Calculated properties

AuCuSeS3 in P2_1/m, No. 11 was studied in DFT-r2SCAN, where its K/G equals 1.66, its speed of sound (longitudinal) equals 3.63 km/s, its transverse sound velocity equals 2.09 km/s, its average sound speed v_avg equals 2.33 km/s, its Debye temperature T_D equals 254 K and its minimum phonon thermal conductivity equals 0.58 W m⁻¹ K⁻¹.
RuLa3Sr in Pm-3m, No. 221 was studied in DFT-r2SCAN (remark: metallic, and in good metals electrons carry most of the heat), where its K/G equals 2.37, its speed of sound (longitudinal) equals 3.26 km/s, its transverse sound velocity equals 1.69 km/s, its average sound speed v_avg equals 1.90 km/s, its Debye temperature T_D equals 169 K and its minimum phonon thermal conductivity equals 0.33 W m⁻¹ K⁻¹.
Within r2SCAN+rVV10, W2VTaS8 in Pmm2, No. 25 (remark: metallic, and in good metals electrons carry most of the heat) is found to have a K/G of 1.59, a speed of sound (longitudinal) of 4.03 km/s, a transverse sound velocity of 2.35 km/s, an average sound speed v_avg of 2.61 km/s, a Debye temperature T_D of 295 K and a minimum phonon thermal conductivity of 0.70 W m⁻¹ K⁻¹.
Within r2SCAN+rVV10, C12H12Br4O2 in C2/c, No. 15 is found to have a K/G of 3.34, a speed of sound (longitudinal) of 2.70 km/s, a transverse sound velocity of 1.25 km/s, an average sound speed v_avg of 1.41 km/s, a Debye temperature T_D of 184 K and a minimum phonon thermal conductivity of 0.56 W m⁻¹ K⁻¹.